hexagonal GeNbPt (P-6m2), neutral niobium vacancy defect, 36-site supercell by DFT-r2SCAN → average displacement of first-nearest-neighbor atoms away from the defect site -0.013 Å, maximum displacement of a host atom from its unrelaxed position 0.201 Å
Zr3N2 (R-3c), (0001) surface, 5.2 Å film by DFT-PBEsol → WF 4.53 eV
trigonal AuBiCuSn(11-20) surface (P3m1), slab thickness = 4.4 Å by DFT-r2SCAN → surface formation energy 0.52 J/m2
orthorhombic Mo3V(010) surface (Immm), slab thickness = 8.7 Å by DFT (LDA) → WF 5.09 eV
cubic Al2MnV(110) surface (F-43m), slab thickness = 8.3 Å by DFT-HSE06 (remark: doubtful) → calculated band gap 0.00 eV
orthorhombic AgC4N3 (Ima2), lead substitutional on silver, site fraction 1/4 by HSE06+D3(BJ) → calculated maximum gap around the Fermi energy 2.773 eV, calculated energy separation between the highest filled and lowest empty states 1.206 eV, net spin magnetic moment per cell 1 μ_B, maximum atom-resolved spin moment 0.295 μ_B
monoclinic Hg6SeTe5 (Pm), neutral hydrogen interstitial defect, 24-atom cell, μi = μi(pure element) by DFT (LDA) (remark: doubtful: it includes the strain energy of another functional's geometry) → E_f 0.65 eV
triclinic La4O12ScY3 (P-1) by DFT-HSE06 (remark: doubtful: it includes the strain energy of another functional's geometry) → formation energy referenced to the Pnma phases of LaScO3 and LaYO3 10.16 meV/atom